Formula & Symmetry & Case & Functional & Remark & Result \\
\hline
4H-silicon carbide & P6$_{3}$mc & Tc on the Si site, at the k site of Si, total magnetic moment 2 μ_B for q = +1 and 1 μ_B for q = 0 & r2SCAN & such barriers missed their lab check, and real ones can be far lower & classical electron capture barrier at charge +1 from the configuration coordinate diagram 1.38 eV; Marcus barrier for electron capture in charge state +1 1.00 eV; classical thermal barrier for hole capture from the 1D configuration-coordinate model, starting charge state 0 1.26 eV; E$_{b}$ (Marcus), hole capture, q = 0 1.39 eV \\
wurtzite gallium nitride & P6$_{3}$mc & gallium–nitrogen divacancy (V$_{\mathrm{Ga}}$–V$_{\mathrm{N}}$), overall spin moment 1 μB when the defect charge is -1, 0 μB when it is -2 & HSE06 & the carrier changes its orbital on the way; such barriers missed their lab check, and real ones can be far lower & classical electron capture barrier at charge -1 from the configuration coordinate diagram 0.21 eV; Marcus barrier for electron capture in charge state -1 0.27 eV; E$_{b}$ (Marcus), hole capture, q = -2 0.62 eV \\
diamond cubic silicon & Fd$\bar{3}$m & C–Cu complex (C$_{\mathrm{Si}}$–Cu$_{\mathrm{i}}$), total magnetic moment 1 μB for q = 0 and 0 μB for q = -1, metastable configuration at q = 0 & HISS & one charge is never the lowest (negative U); the pair isn't bound at some charges; one vibration describes it poorly; such barriers missed their lab check, and real ones can be far lower & classical electron capture barrier at charge 0 from the configuration coordinate diagram 0.02 eV; Marcus barrier for electron capture in charge state 0 0.01 eV; E$_{b}$ (Marcus), hole capture, q = -1 0.21 eV \\
α-Al2O3 & R-3c & vacancy of O, net spin 1 μB at charge +1 and 0 μB at charge 0 & HSE06 & such barriers missed their lab check, and real ones can be far lower & classical electron capture barrier at charge +1 from the configuration coordinate diagram 1.15 eV; Marcus barrier for electron capture in charge state +1 0.87 eV; classical thermal barrier for hole capture from the 1D configuration-coordinate model, starting charge state 0 0.90 eV; E$_{b}$ (Marcus), hole capture, q = 0 0.87 eV \\
beta-gallium(III) oxide & - & As on the O site, O site with 4 Ga ligands, mean bond length 2.01 Å, net spin moment 1 μB when the charge is +4 and 0 μB when it is +3 & HISS & it has rearranged away from the named sites; one charge is never the lowest (negative U); an unsure charge correction; one vibration describes it poorly; such barriers missed their lab check, and real ones can be far lower & classical electron capture barrier at charge +4 from the configuration coordinate diagram 0.92 eV; Marcus barrier for electron capture in charge state +4 0.28 eV \\
InGaZnO4 & P2/m & interstitial Ga, with its cations ordered, net spin 1 μB at charge +2 and 0 μB at charge +1, in a metastable form at charge +1 & r2SCAN & one charge is never the lowest (negative U); the same atoms are lower as another defect; such barriers missed their lab check, and real ones can be far lower & classical electron capture barrier at charge +2 from the configuration coordinate diagram 0.10 eV; classical thermal barrier for hole capture from the 1D configuration-coordinate model, starting charge state +1 0.32 eV \\
m-zirconium dioxide & - & Re on the Zr site, overall spin moment 3 μB when the defect charge is 0, 2 μB when it is -1 & HSE06 & such barriers missed their lab check, and real ones can be far lower & classical electron capture barrier at charge 0 from the configuration coordinate diagram 0.00 eV; Marcus barrier for electron capture in charge state 0 0.00 eV \\
β-silicon nitride & - & Mg on the Si site, overall spin moment 2 μB when the defect charge is 0, 1 μB when it is -1 & HSE06 & from an extrapolated curve; such barriers missed their lab check, and real ones can be far lower & classical thermal barrier for hole capture from the 1D configuration-coordinate model, starting charge state -1 0.00 eV; E$_{b}$ (Marcus), hole capture, q = -1 0.01 eV \\